Calculated properties

Q: What does rev-vdW-DF2 give for Ru(Me-amd)2(CO)2 adsorbed on Al/Ru-terminated RuAl(110) (Me-amd: N,N'-dimethylacetamidinate) (remark: some starts fell apart, so it may be short-lived)?
A: The d(Ru_ads–Al_surf), shortest is 2.57 Å, the nearest-neighbor distance from adsorbate Ru to surface Ru is 2.85 Å, the d(N_ads–Ru_surf), shortest is 2.10 Å, the d(N_ads–Al_surf), shortest is 2.03 Å, the d(C_ads–Ru_surf), shortest is 1.98 Å and the d(C_ads–Al_surf), shortest is 2.47 Å.